TaIr2Al5 in I4/mmm, in the TaCo2Al5 lattice by PET-OMat-S (machine-learned potential) => G_VRH 112.3 GPa, Young's modulus (Voigt–Reuss–Hill average) 289.3 GPa, C11 348.1 GPa, C12 185.0 GPa, C13 178.0 GPa, C33 284.8 GPa
ZrRuFeGe in F-43m by MACE-MPA-0 (machine-learned potential) => G_VRH 79.42 GPa, Young's modulus (Voigt–Reuss–Hill average) 209.8 GPa, C11 294.7 GPa, C12 145.2 GPa, C44 82.70 GPa, ν_H 0.321
WZrSTe3 in P3m1 by r2SCAN+rVV10 => G_VRH 21.91 GPa, Young's modulus (Voigt–Reuss–Hill average) 54.07 GPa, C11 91.80 GPa, C12 25.64 GPa, C13 14.84 GPa, C33 39.64 GPa
Hf2TaC2N in Imm2 by PET-MAD-S 1.6 (machine-learned potential) => G_VRH 152.6 GPa, Young's modulus (Voigt–Reuss–Hill average) 370.1 GPa, ν_H 0.213, polycrystalline longitudinal sound velocity 5.558 km/s, polycrystalline transverse sound velocity 3.356 km/s, Debye temperature from elastic constants 485.6 K
CaBiF6 in P-3 by SevenNet-l3i5 (machine-learned potential) (remark: doubtful) => G_VRH 16.25 GPa, Young's modulus (Voigt–Reuss–Hill average) 42.61 GPa, maximum zone-centre vibrational frequency of the computational cell 496.7 cm⁻¹, energy relative to the R-3 ordering 104.1 meV per atom, ν_H 0.311, polycrystalline longitudinal sound velocity 4.252 km/s
inverse Heusler Fe2CoGe by MACE-MPA-0 (machine-learned potential) => G_VRH 79.00 GPa, Young's modulus (Voigt–Reuss–Hill average) 210.2 GPa, C11 258.9 GPa, C12 180.1 GPa, C44 125.4 GPa, ν_H 0.330
Co4Pt5 in I4/mmm by PET-OMat-S (machine-learned potential) => G_VRH 83.90 GPa, Young's modulus (Voigt–Reuss–Hill average) 217.8 GPa, C11 308.6 GPa, C12 84.89 GPa, C13 148.0 GPa, C33 240.8 GPa
Rh3Cu2 in R-3m by MACE-MPA-0 (machine-learned potential) => G_VRH 85.47 GPa, Young's modulus (Voigt–Reuss–Hill average) 224.1 GPa, C11 342.6 GPa, C12 143.5 GPa, C13 119.5 GPa, C33 331.3 GPa
Y4AsP2Se in P2/m by PET-MAD-S 1.6 (machine-learned potential) => G_VRH 53.38 GPa, Young's modulus (Voigt–Reuss–Hill average) 129.9 GPa, ν_H 0.216, polycrystalline longitudinal sound velocity 5.423 km/s, polycrystalline transverse sound velocity 3.262 km/s, Debye temperature from elastic constants 374.2 K
C6H18B3Cl6N3Si3 in R3c by SevenNet-0+D3(BJ) (machine-learned potential) => G_VRH 6.42 GPa, Young's modulus (Voigt–Reuss–Hill average) 16.32 GPa, C11 25.01 GPa, C12 11.34 GPa, C13 5.81 GPa, C33 16.00 GPa
Sc4CPb2 in I4/mmm by DFT-r2SCAN => G_VRH 50.15 GPa, Young's modulus (Voigt–Reuss–Hill average) 124.3 GPa, C11 180.6 GPa, C12 32.73 GPa, C13 30.28 GPa, C33 168.4 GPa
Zr2SnSe6 in P-31m by BEEF-vdW => G_VRH 10.40 GPa, Young's modulus (Voigt–Reuss–Hill average) 26.45 GPa, C11 77.44 GPa, C12 23.58 GPa, C13 4.70 GPa, C33 14.26 GPa
CaSnS2 in P4/mmm by vdW-DF-cx => G_VRH 33.35 GPa, Young's modulus (Voigt–Reuss–Hill average) 84.09 GPa, relative total energy (P21/m phase taken as zero) -17.72 meV per atom, ν_H 0.261, polycrystalline longitudinal sound velocity 5.147 km/s, polycrystalline transverse sound velocity 2.929 km/s
C9H10P2 in P2_1 by rVV10 => G_VRH 2.64 GPa, Young's modulus (Voigt–Reuss–Hill average) 7.32 GPa, ν_H 0.386
BaCaSbH in P6_3mc by MACE-MPA-0 (machine-learned potential) => G_VRH 15.97 GPa, Young's modulus (Voigt–Reuss–Hill average) 40.18 GPa, C11 49.70 GPa, C12 21.49 GPa, C13 18.72 GPa, C33 35.87 GPa
K2PdH6 in Fm-3m by SOGGA => G_VRH 9.27 GPa, Young's modulus (Voigt–Reuss–Hill average) 23.56 GPa, C11 28.96 GPa, C12 11.13 GPa, C44 9.52 GPa
Se2S in C2 by PET-MAD-S 1.6+D3(BJ) (machine-learned potential) => G_VRH 7.10 GPa, Young's modulus (Voigt–Reuss–Hill average) 17.73 GPa, ν_H 0.248
CsCrS2O8 in P-3 by MACE-MPA-0 (machine-learned potential) => G_VRH 22.24 GPa, Young's modulus (Voigt–Reuss–Hill average) 54.35 GPa, C11 73.15 GPa, C12 10.48 GPa, C13 19.27 GPa, C33 50.34 GPa
CuSbN2 in I-42d by PET-OMAD-S (machine-learned potential) => G_VRH 34.89 GPa, Young's modulus (Voigt–Reuss–Hill average) 96.36 GPa, C11 154.2 GPa, C12 119.4 GPa, C13 122.4 GPa, C33 180.9 GPa
MgPt8 in I4/mmm by MACE-MPA-0 (machine-learned potential) => G_VRH 70.64 GPa, Young's modulus (Voigt–Reuss–Hill average) 191.5 GPa, C11 327.6 GPa, C12 151.6 GPa, C13 188.0 GPa, C33 277.6 GPa
ScAsS in P4/nmm by PET-OMat-S (machine-learned potential) => G_VRH 52.31 GPa, Young's modulus (Voigt–Reuss–Hill average) 131.3 GPa, C11 170.8 GPa, C12 77.14 GPa, C13 37.10 GPa, C33 165.2 GPa
In7PAs6 in R3m by MACE-MPA-0 (machine-learned potential) => G_VRH 21.51 GPa, Young's modulus (Voigt–Reuss–Hill average) 57.06 GPa, C11 90.27 GPa, C12 40.27 GPa, C13 33.83 GPa, C33 97.03 GPa
Co4PdPt3 in P-6m2 by EAM (force field) => G_VRH 57.94 GPa, Young's modulus (Voigt–Reuss–Hill average) 160.3 GPa, C11 328.7 GPa, C12 216.2 GPa, C13 174.3 GPa, C33 288.4 GPa
Co2Pd2Cu in I4mm by PET-OMat-S (machine-learned potential) => G_VRH 64.49 GPa, Young's modulus (Voigt–Reuss–Hill average) 171.4 GPa, C11 268.9 GPa, C12 91.44 GPa, C13 146.3 GPa, C33 199.7 GPa